Simulation summary

We ran optB88-vdW//rev-vdW-DF2 on OH-covered Al-terminated Al₃Ta(110) (1.4 nm² cell) (remark: not checked against measurements; the surface itself rearranges; at best metastable in rev-vdW-DF2; lies above a mixture of thinner and denser layers in rev-vdW-DF2; may be far too high, as forms that rebuild the surface were set aside) and found that its mean reaction energy per adsorbate for forming the adlayer from H₂O(g) and H₂(g), at 17.2 nm⁻² is -1.34 eV.